DFT results

With ωB97X-D3(BJ), we obtain for gaseous Ti(CH3CH2O)Cl3 a dipole moment of 4.16 D. With harmonic transition-state theory on optB88-vdW//rev-vdW-DF2, we obtain for the reaction AlH3(N(CH3)3)* → AlH3* + N(CH3)3* on Al/Sc-terminated Al3Sc(111) precovered with 3.4 N(CH3)2 per nm² (A = 1.16 nm²) (remark: the same calculation in rev-vdW-DF2 missed its lab check on clean surfaces' barriers; the layer rearranges into a higher form than its reference, and a lower one may exist; only an estimate, as no saddle converged; may be too fast, as any rise to the separated fragments isn't counted) a log10 of the reaction probability per collision from the gas (300 °C, if the layer doesn't block it) of -2.9. With PBEsol on r²SCAN geometries, we obtain for Cd interstitial migration in Ta5N6 (P6_3/mcm, #193) (remark: not checked against measurements; may be a little too low, as the path may rely on the cell's periodic images) a migration barrier (within the (001) plane) of 4.57 eV, a upper bound on the migration barrier (in all three dimensions) of 8.75 eV and a solution energy at the highest saddle (against bulk Cd) of 8.91 eV. Calculations on molecular N2 at an interstitial site in a-InGaZnO4 with a reduced density of 5.24 g/cm³ (averaged over sites neighbouring voids) with DD-PBE0 + transition-state theory with r²SCAN prefactors (remark: a learned potential made the glass; not checked against measurements; a lower hop is often missed; one hop doesn't show how mobile it is) yield a log10 of the lowest-barrier hop's rate per second (charge 0, N2 moves to another place, at 100 °C) of -13.0, a log10 of the lowest-barrier hop's rate per second (charge 0, N2 moves to another place, at 250 °C) of -5.9 and a log10 of the lowest-barrier hop's rate per second (charge 0, N2 moves to another place, at 400 °C) of -2.0. Calculations on Ni replacing Ru at the Σ7 (321) symmetric tilt boundary about [-111] in CsCl-type RuAl (solute on the Ru site 1.4 Å away from the interface plane, boundary area of 1.00 nm² per solute atom) with r2SCAN (remark: not checked against measurements) yield a segregation energy from a substitutional site in bulk RuAl (negative if bound) of 0.01 eV. With HSE06+rVV10 on r²SCAN+rVV10 geometries, we obtain for one gallium atom on an unsupported 1H-MoTe2 monolayer with a pair of tellurium vacancies stacked directly above one another in the two faces (remark: the same calculation in r2SCAN+rVV10 missed its lab check) an energy relative to the free atom (at the transition state for passing through) of -2.45 eV and an energy relative to an adatom on the pristine sheet (at the transition state for passing through) of -0.81 eV. Calculations on the reaction SiH2I2* → SiH2I* + I* on Si-terminated NiSi2(111) precovered with 8.7 Cl per nm² (1.15 nm² cell) with RPBE//rev-vdW-DF2 (remark: the barrier may be too high, as the path starts above the reactants' lowest state; the surface itself rearranges; the layer rearranges into a higher form than its reference, and a lower one may exist) yield an energy of the transition state relative to the gas-phase reactant of 4.14 eV. Calculations on the etch step (*Ge)SiI3 + H(g) → *Ge• + SiHI3(g) (H• breaking the last Si-Ge back bond, from the Si side) on Ge(111), with one H on each top Ge atom (1.25 nm² cell) with HSE06-D3(BJ)//r²SCAN+rVV10 (remark: this method missed its lab check on barriers; a lower path may exist; a state is metallic, and so sensitive to the k-mesh; any barrier to the etchant's arrival is left out; for an etchant aimed at that atom, though a free one may go elsewhere; its electronic state is in doubt; semilocal DFT tends to lower or remove radicals' barriers) yield an activation barrier (from the start of the path) of -0.02 eV. Calculations on a supported In_3 cluster on 1L SnS2 (1T polytype) (lowest-energy structure lying parallel to the surface) with r²SCAN+rVV10 yield a shortest In-In distance within the cluster of 3.88 Å, a shortest distance to a surface S atom of 2.83 Å, a net Bader charge on the cluster of 1.91 e, a net Hirshfeld spin moment on the cluster of 0.0 μB and an adhesion energy against the free cluster frozen in this shape (positive if bound) of 5.16 eV. With DD-r²SCAN, we obtain for a Hf–As defect pair (Hf(Si)–As(Si)) in low quartz (silicon(IV) oxide) (ground-state configuration in each charge state) (remark: not checked against measurements) a lowest principal value of the elastic dipole (positive if it expands the crystal) (charge +1, Fermi level at the valence band top) of -2.2 eV, a middle principal value of the elastic dipole (positive if it expands the crystal) (charge +1, Fermi level at the valence band top) of 4.5 eV and a highest principal value of the elastic dipole (positive if it expands the crystal) (charge +1, Fermi level at the valence band top) of 9.7 eV. With r²SCAN with semicore states, we obtain for an O atom (bonded to 2 Ga and 1 Zn at 1.83 to 2.07 Å) in amorphous Ga-Zn-O with Ga:Zn = 5:1 (undefected host, quenched structure no. 3) (remark: such values missed their lab check; a learned potential made the glass) a quadrupole coupling C_Q of ¹⁷O of 4.75 MHz. With DD-PBE0 on HSE06 geometries, we obtain for interstitial Rh in wurtzite GaN (P63mc) (charge +1, spin 1, about C3v symmetry) a net spin on all the Ga atoms of 0.09 electrons, a net spin on all the N atoms of 0.54 electrons and a net spin on all the Rh atoms of 1.38 electrons. Calculations on the aqueous cleavage of the Ge-Ge bond of GeH2(GeH3)-GeH3 (a cluster model of germanium) by water (4 further explicit waters, in pure water, direct path with no adduct) with r²SCAN-D4/SMD//B3LYP-D4 (remark: this method missed its lab check; in ωB97M-V/SMD it lies below a neighboring minimum, so is no barrier from that side) yield a Gibbs energy of the second transition state relative to the separated reactants (H transfer, 25 °C) of 145.0 kJ/mol. With TASK, we obtain for W on Hf's site near the interface of monoclinic HfO2(001) on amorphous SiO2 (distance from interface 2 into m-HfO2: 1.1 Å, site bonded to 7 oxygen atoms) (remark: one site in one model; the same calculation in HSE06 missed its lab check) a transition level above valence band of monoclinic HfO2 (+2/+1) of 3.26 eV, a transition level above valence band of monoclinic HfO2 (+1/0) of 3.30 eV and a transition level above valence band of monoclinic HfO2 (0/-1) of 4.25 eV. With rev-vdW-DF2, we obtain for substrate-free 1L-MoSi2N4 with one adsorbed Mo atom (remark: not checked against measurements) a formation energy when neutral (from bcc Mo) of 6.49 eV. With transition-state theory on r²SCAN+rVV10, we obtain for a single Al adatom on monolayer WS2 (remark: this method missed its lab check on barriers) a rate per path of hopping in the easiest direction (25 °C) of 6.4e+09 s⁻¹, a rate per path of hopping in the easiest direction (100 °C) of 2.3e+10 s⁻¹ and a rate per path of hopping in the easiest direction (250 °C) of 9.7e+10 s⁻¹. With r²SCAN ΔSCF on r²SCAN+rVV10 geometries, we obtain for a C atom (in C6H16HfN2; bonded to 3 H and C; C-C 1.53 Å) of the adsorbed product of the step O-H* + O-Hf(NEtMe)3* → (O)2Hf(NEtMe)2* + HNEtMe (earlier: Hf(NEtMe)4 binds at O-H and loses NEtMe as HNEtMe) on OH-terminated m-ZrO2(001) (7.5 bridging OH nm⁻²) (coverage 0.93 × 10¹⁴ cm⁻²) (remark: not checked against measurements; the product may have lower forms) a core-level C 1s binding-energy shift (relative to C bonded to 3 H and C in gaseous Hf(NEtMe)4) of -0.72 eV, an initial-state part of the C 1s shift (relative to C bonded to 3 H and C in gaseous Hf(NEtMe)4) of 0.23 eV and a final-state (screening) part of the C 1s shift (relative to C bonded to 3 H and C in gaseous Hf(NEtMe)4) of -0.95 eV. Calculations on a Ca–Be defect pair (Ca(Ga)–Be(Ga)) in β-gallia (charge -1, spin 1/2, on the Ga site with 4 O at a mean 1.84 Å and the Ga site with 6 O at a mean 2.00 Å, about C1 symmetry, nucleus: Ga with 6 O at 1.92 to 2.06 Å, 2.06 Å from the atom with the most spin) with PBEsol on HSE06 geometries yield a quadrupole coupling eQVzz/h of ⁶⁹Ga of 13.8 MHz and a net spin on the atom (in its Voronoi cell) of -0.004 electrons. Calculations on Zn replacing Zr in hafnium zirconate (P2_1, #4) (ordered alloy) with r²SCAN with HSE06 band edges (remark: the host's gap may be too narrow; the carriers probably lie mostly on the host's atoms) yield a transition level above valence band (0/-2) of 1.25 eV and a transition level below conduction band (0/-2) of 4.45 eV. With r2SCAN, we obtain for the polar Pca2₁ phase of HfO2 with 6.25 cat.% Y and 6.25 cat.% Ta (biaxially strained (-2%) (001) film, single Hf28Y2Ta2O64 SQS, coherent polarization reversal by exchange of the polar and nonpolar spacer layers) (remark: the same calculation in r2SCAN+rVV10 missed its lab check; real films switch at far lower fields) an intrinsic coercive field from the path's steepest slope (forward) of 17.4 MV/cm and an intrinsic coercive field from the path's steepest slope (backward) of 18.2 MV/cm. Calculations on the formation of IrH(CH2CHCH2)I(CO)2 from Ir(CH2CHCH2)(CO)2 and HI by gas-phase oxidative addition with transition-state theory with Eckart tunneling on PW6B95-D3(BJ)//ωB97X-D3(BJ) (remark: the same calculation in ωB97M-V missed its lab check on rates; overstated, as the saddle lies below the reactants; may be far slower at low pressure) yield a log10 of the rate constant in cm³ molecule⁻¹ s⁻¹ (100 °C, high-pressure limit) of -11.9, a log10 of the rate constant in cm³ molecule⁻¹ s⁻¹ (200 °C, high-pressure limit) of -12.3, a log10 of the rate constant in cm³ molecule⁻¹ s⁻¹ (300 °C, high-pressure limit) of -12.5 and a log10 of the rate constant in cm³ molecule⁻¹ s⁻¹ (400 °C, high-pressure limit) of -12.7. Calculations on dissolved Ti in NbSi2 (P6222) (rich limits set by the pure elements or spontaneous vacancies, ignoring other compounds) with PBEsol on r²SCAN geometries (remark: the same calculation in r2SCAN missed its lab check; this route is in doubt) yield an equilibrium activation energy of diffusion by Nb vacancies, from its most stable site (Nb-rich) of 8.60 eV and an equilibrium activation energy of diffusion by Nb vacancies, from its most stable site (Si-rich) of 6.62 eV. Calculations on an In atom (with a share of the trapped electrons; neighbours O at 2.09, 2.14, 2.16 and 2.33 Å; nearest metal In at 2.95 Å; 2.38 Å from the defect) at an O vacancy holding one H (charge -1; as H on metal; the missing O was bonded to 3 In; nearest metals In at 1.8 Å, In at 2.1 Å, In at 2.4 Å, In at 3.4 Å and In at 3.6 Å) in amorphous In-Zn-O with In:Zn = 5:1 with LAK on r²SCAN geometries (remark: such values missed their lab check, which had only other elements; a learned potential made the glass; it may ionize in a larger cell; metals trap two of the electrons, and in HSE06 such forms are almost never as stable as charge +1; the sign means little, as η is near 1) yield a quadrupole coupling C_Q of ¹¹⁵In of 150 MHz and a field-gradient asymmetry η of 0.98. Calculations on Mn on B's site in Al7BN8 (Cm) (an ordered alloy) with HSE06 (remark: this method missed its lab check on levels) yield an emission width at 300 K (electron capture at charge 0) of 0.67 eV.